Computed values

crystal, case, functional, remark, result
compacted SiO2 glass, "one CH4 molecule, at one cell's bottleneck, in a ring of 9 Si and 9 O atoms, centred 2.17 Å from the nearest atom of the undisturbed glass, closest contact H to O 2.05 Å", r²SCAN+rVV10, not checked against measurements; the glass is a bond-switching model, "overall permeation barrier along the optimal minimum-energy path (MEP) through the glass, referenced to the isolated gas species 2.59 eV; diffusion barrier (highest point on the lowest-barrier path through the glass, relative to the lowest-energy site) 2.47 eV; ZPE-corrected minus uncorrected permeation barrier 0.20 eV"
carbon-doped oxide (SiCOH) with two CH3 for every three Si (amorphous Si27C18O45H54 model), one H2O molecule, r²SCAN on r²SCAN+rVV10 geometries, "not checked against measurements; the glass is a bond-switching model; in some cells a lower path may be missing, or the top is approximate, as no saddle converged", "median percolation barrier for permeation through 5 glass cells, each measured from the free gas -0.01 eV; overall diffusion barrier along the optimal minimum-energy path (MEP) through the glass, referenced to the lowest-energy site (5-cell median) 0.32 eV"